{"formula": "wurtzite GaN", "case": "complex formed by a Ga-site vacancy and H in an interstitial position, charge 0, spin 1, about Cs symmetry, nucleus: Ga with 4 N at 1.93 to 1.95 Å, 1.93 Å from the atom with the most spin, mean of 2 alike, the higher in isotropic coupling's size of 2 such", "xc": "r²SCAN on HSE06 geometries", "remark": "the isotropic part lacks core polarization; in a test radical the isotropic part was over 25% off the all-electron value", "⁶⁹Ga isotropic hyperfine coupling [MHz]": -51.4, "⁶⁹Ga anisotropic hyperfine parameter b (A∥ = a + 2b) [MHz]": -0.34}
{"formula": "β-Ga2O3", "case": "complex formed by Si on the Ga site and the O self-interstitial, charge 0, spin 1/2, on the Ga site with 4 O at a mean 1.84 Å, about C1 symmetry, nucleus: Ga with 6 O at 1.93 to 2.10 Å, 2.49 Å from the atom with the most spin", "xc": "r²SCAN on HSE06 geometries", "remark": "this charge is never the stable one; the isotropic part lacks core polarization; in a test radical the isotropic part was over 25% off the all-electron value", "⁶⁹Ga isotropic hyperfine coupling [MHz]": -30.6, "⁶⁹Ga anisotropic hyperfine parameter b (A∥ = a + 2b) [MHz]": -1.27}